DFT results

LAK with a full core hole on r2SCAN geometries predicts that an O atom (of a hydroxyl; neighbours Ga at 1.86 Å (which has 4 O), Zn at 1.92 Å (4 O); H at 0.982 Å; 0.98 Å from the defect) at interstitial H (charge +1; as a hydroxyl; nearest metals Ga at 2.4 Å, Zn at 2.4 Å, In at 3.1 Å, Ga at 3.3 Å and Ga at 3.3 Å) in a-InGaZnO4 (low density, 5.24 g/cc) (1 eV broadening, energy scale calibrated to ZnO's measured peak) (remark: not checked against measurements; a learned potential made the glass) has a peak cross-section of the O K-edge absorption (1st of 2 peaks) of 1.73 Mb and a peak cross-section of the O K-edge absorption (2nd of 2 peaks) of 0.37 Mb.